Calculated properties

| Formula | Symmetry | Case | Theory | Result |
|---|---|---|---|---|
| PbMn2F6 | P-31m | - | DFT (r2SCAN) | largest atomic magnetic moment 4.24 μB; saturation magnetization 0.00 T; ferromagnetic stabilization energy relative to the lowest competing magnetic order -1 meV per magnetic atom |
| Mn5O8 | C2/m | - | r²SCAN+U, Reuss's bound at 300 K | K_R (300 K, r2SCAN+U) 147.8 GPa |
| YbNbO4 | C2/c | - | DFT (r2SCAN) | shear modulus μ 65 GPa; Young's modulus (Y) 171 GPa |
| OsCa2H6 | Fm-3m | - | r²SCAN, quasi-harmonic to first order | r²SCAN orientation-averaged coefficient of linear thermal expansion at 300 K 16.9 ×10⁻⁶ K⁻¹; r2SCAN-calculated mean Grüneisen constant at 300 K 1.53; thermal pressure coefficient αK_T at 300 K calculated with r²SCAN 2.96 MPa/K |
| BaAu3Sb | Cmcm | (110) surface | DFT (r2SCAN) | work function 3.9 eV |
| ordered PbHf0.5Zr0.5O3 | Cm | - | DFT (r2SCAN) | mean atomic volume 15 Å^3/atom |
| half-Heusler PdZrGe | F-43m | - | hybrid DFT (HSE06) | theoretical minimum direct band gap 1.70 eV; density 7.85 g cm⁻³; signed distance to the hull of all other phases (positive above) 120 meV atom⁻¹ |
| ScGaB2O6 | R-3 | - | G0W0 with spin-orbit coupling | theoretical band gap E_g 7.8 eV |
| NiK2H5 | P4/mmm | - | DFT (r2SCAN) | magnetic moment 0.0 μB per atom |
| CdNa2SiO4 | Pc | - | DFT (r2SCAN) | density 3.78 g cm⁻³; signed distance to the hull of all other phases (positive above) 7 meV atom⁻¹ |
| RuLaCa2O6 | Pc | - | r²SCAN+rVV10, quasi-harmonic to first order | r²SCAN orientation-averaged coefficient of linear thermal expansion at 300 K 8.1 ×10⁻⁶ K⁻¹; mean α_L (r²SCAN, 300–1000 K) 9.4 ×10⁻⁶ K⁻¹; r2SCAN-calculated mean Grüneisen constant at 300 K 1.37; thermal pressure coefficient αK_T at 300 K calculated with r²SCAN 3.46 MPa/K |
| Hf3GeN | Cmcm | - | DFT (r2SCAN) | magnetic moment 0.0 μB per atom |
| Ag3SbS4 | I-42m | - | DFT (r2SCAN) | theoretical band gap E_g 0.5 eV |
| Mn2Si | I4/mmm | - | OFR2 | mean atomic volume 10 Å^3/atom |
| CuBaTeF | P4/nmm | - | r²SCAN+rVV10 | density 6.40 g cm⁻³; signed distance to the hull of all other phases (positive above) -13 meV atom⁻¹; E_coh 4.60 eV atom⁻¹ |
| LiBiF4 | I41/a | - | r²SCAN+rVV10, quasi-harmonic to first order | r²SCAN orientation-averaged coefficient of linear thermal expansion at 300 K 14.4 ×10⁻⁶ K⁻¹; mean α_L (r²SCAN, 300–1000 K) 16.5 ×10⁻⁶ K⁻¹; r2SCAN-calculated mean Grüneisen constant at 300 K 1.18; thermal pressure coefficient αK_T at 300 K calculated with r²SCAN 3.31 MPa/K |